[r2SCAN+rVV10] clean Ta(110) surface, surface Ta atom (bonded to H and 10 Ta; level with the adsorbate-free surface's top heavy atom; one of 2 alike) beside the adsorbed product of the step NH2* → NH* + H* (earlier: NH2 is adsorbed alone), adsorption density 0.81 nm⁻² (remark: the product may have lower forms): bonded Ta–H distance = 2.02 angstrom, minimum bond distance r_min(Ta–Ta) = 2.77 angstrom, upper end of the Ta–Ta bond-length range = 3.34 angstrom